Computed values

Formula  Case  Method  Remark  Adsorbate-induced shift of the vacuum level [eV]
MoO2Cl2 adsorbed on Si(100)-(2×1), with one F on each dimer atom  coverage 0.85 per nm², intact  r²SCAN+rVV10  a bond of the surface opens  -0.17